Calculated properties

crystal	system	theory	remark	result
the reaction Rh(cod)* → Rh(cyclo[CCH2CH2CHCHCH2CH2CH])* + H* on Rh(100)	cod: 1,5-cyclooctadiene	harmonic transition-state theory on r²SCAN+rVV10//rev-vdW-DF2	the same calculation in rev-vdW-DF2 missed its lab check on barriers	log10 of the forward rate constant in s⁻¹ (200 °C) 11.6; log10 of the forward rate constant in s⁻¹ (300 °C) 11.6; log10 of the forward rate constant in s⁻¹ (400 °C) 11.7; log10 of the backward rate constant in s⁻¹ (300 °C, per site at unit coverages) 7.2
bond-breaking step that turns adsorbed CH<sub>2</sub>CC into adsorbed CHCC plus hydrogen adatom on Hf/N-terminated HfN(100)	-	harmonic transition-state theory on optB88-vdW//rev-vdW-DF2	the same calculation in rev-vdW-DF2 missed its lab check on barriers	log10 of the forward rate constant in s⁻¹ (200 °C) 1.4; log10 of the forward rate constant in s⁻¹ (300 °C) 3.4; log10 of the forward rate constant in s⁻¹ (400 °C) 4.9; log10 of the backward rate constant in s⁻¹ (300 °C, per site at unit coverages) 4.8
the reaction Al(CH3)F2* → AlF2* + CH3* on Al-terminated D023-ZrAl3(110)	-	harmonic transition-state theory on rev-vdW-DF2	this method missed its lab check on barriers	log10 of the forward rate constant in s⁻¹ (200 °C) 8.4; log10 of the forward rate constant in s⁻¹ (300 °C) 9.2; log10 of the forward rate constant in s⁻¹ (400 °C) 9.7; log10 of the backward rate constant in s⁻¹ (300 °C, per site at unit coverages) 12.5; log10 of the reaction probability per collision from the gas (300 °C) 0.0
CH<sub>3</sub>CH<sub>2</sub>I* → C<sub>2</sub>H<sub>5</sub>* + I* on Ir(111) precovered with 1.9 hfac nm⁻²	1.61 nm² cell, hfac: hexafluoroacetylacetonate	harmonic transition-state theory on r²SCAN+rVV10//rev-vdW-DF2	the same calculation in rev-vdW-DF2 missed its lab check on clean surfaces' barriers; further bonds break past the saddle	log10 of the forward rate constant in s⁻¹ (200 °C) 9.8; log10 of the forward rate constant in s⁻¹ (300 °C) 10.3; log10 of the forward rate constant in s⁻¹ (400 °C) 10.6; log10 of the backward rate constant in s⁻¹ (300 °C, per site at unit coverages) 0.3
the reaction AlHCl2* → AlCl2* + H* on Al/Cu-terminated θ-CuAl2(101)	-	harmonic transition-state theory on RPBE//rev-vdW-DF2	-	log10 of the forward rate constant in s⁻¹ (200 °C) 12.7; log10 of the forward rate constant in s⁻¹ (300 °C) 12.8; log10 of the forward rate constant in s⁻¹ (400 °C) 13.0; log10 of the backward rate constant in s⁻¹ (300 °C, per site at unit coverages) 10.4; log10 of the reaction probability per collision from the gas (300 °C) 0.0
the reaction Ru(C2H5)Cp(CO)2* → Ru(C2H5)(CO)2* + (Cp)* on Ru(0001) precovered with 7.5 CO per nm²	1.59 nm² cell	harmonic transition-state theory on optB88-vdW//rev-vdW-DF2	the same calculation in rev-vdW-DF2 missed its lab check on clean surfaces' barriers; DFT didn't follow the whole path; may be too fast, as any rise to the separated fragments isn't counted	log10 of the forward rate constant in s⁻¹ (200 °C) -5.4; log10 of the forward rate constant in s⁻¹ (300 °C) -2.1; log10 of the forward rate constant in s⁻¹ (400 °C) 0.2; log10 of the reaction probability per collision from the gas (300 °C, if the layer doesn't block it) -2.3
H<sub>2</sub>* + Cl* → HCl* + H* step on the Al-terminated (100) facet of NiAl	-	harmonic transition-state theory on RPBE//rev-vdW-DF2	only an estimate, as no saddle converged; a reactant or product has no intact minimum	log10 of the forward rate constant in s⁻¹ (200 °C, per site at unit coverages) -5.5; log10 of the forward rate constant in s⁻¹ (300 °C, per site at unit coverages) -2.9; log10 of the forward rate constant in s⁻¹ (400 °C, per site at unit coverages) -1.0
CH<sub>3</sub>CH<sub>2</sub>CHC(a) → CH<sub>3</sub>CHCHC(a) + H(a) on the Pt(111) facet	-	harmonic transition-state theory on optB88-vdW//rev-vdW-DF2	the same calculation in rev-vdW-DF2 missed its lab check on barriers	log10 of the forward rate constant in s⁻¹ (200 °C) 5.7; log10 of the forward rate constant in s⁻¹ (300 °C) 7.1; log10 of the forward rate constant in s⁻¹ (400 °C) 8.0; log10 of the backward rate constant in s⁻¹ (300 °C, per site at unit coverages) 7.9
reaction Mo(acac)3* → Mo(CH<sub>3</sub>C(O)CC(CH<sub>3</sub>)O)(acac)2* + H* on Mo(110) predosed with 6.8 NH per nm²	1.75 nm² cell, acac: acetylacetonate	harmonic transition-state theory on RPBE//rev-vdW-DF2	may be too fast, as any rise to the separated fragments isn't counted; the reactant is unbound in this method, so this means little	log10 of the forward rate constant in s⁻¹ (200 °C) 11.9; log10 of the forward rate constant in s⁻¹ (300 °C) 12.2; log10 of the forward rate constant in s⁻¹ (400 °C) 12.4
Co(tmeda)Cl<sub>2</sub>* + SiH<sub>3</sub>* → Co(tmeda)Cl* + SiH<sub>3</sub>Cl* over Co/Si-terminated CoSi<sub>2</sub>(110)	tmeda: tetramethylethylenediamine	harmonic transition-state theory on rev-vdW-DF2	this method missed its lab check on barriers; only an estimate, as no saddle converged; further bonds break past the saddle	log10 of the forward rate constant in s⁻¹ (200 °C, per site at unit coverages) 6.1; log10 of the forward rate constant in s⁻¹ (300 °C, per site at unit coverages) 7.4; log10 of the forward rate constant in s⁻¹ (400 °C, per site at unit coverages) 8.3; log10 of the backward rate constant in s⁻¹ (300 °C, per site at unit coverages) 8.7
bond-breaking step that turns adsorbed CH<sub>2</sub>C(O)CHC(CH<sub>2</sub>)O into adsorbed CH<sub>2</sub>C(O)CHC(CH)O plus hydrogen adatom on Al/Ru-terminated RuAl(110)	-	harmonic transition-state theory on optB88-vdW//rev-vdW-DF2	the same calculation in rev-vdW-DF2 missed its lab check on barriers	log10 of the forward rate constant in s⁻¹ (200 °C) 10.6; log10 of the forward rate constant in s⁻¹ (300 °C) 11.1; log10 of the forward rate constant in s⁻¹ (400 °C) 11.4; log10 of the backward rate constant in s⁻¹ (300 °C, per site at unit coverages) 8.7
AlH<sub>2</sub>(acac)(a) → AlH<sub>2</sub>(a) + acac(a) on cobalt(0001)	acac: acetylacetonate	harmonic transition-state theory on r²SCAN+rVV10//rev-vdW-DF2	the same calculation in rev-vdW-DF2 missed its lab check on barriers; the path may rise further; only an estimate, as no saddle converged; a reactant or product has no intact minimum	log10 of the forward rate constant in s⁻¹ (200 °C) 4.5; log10 of the forward rate constant in s⁻¹ (300 °C) 5.8; log10 of the forward rate constant in s⁻¹ (400 °C) 6.7; log10 of the reaction probability per collision from the gas (300 °C) 0.0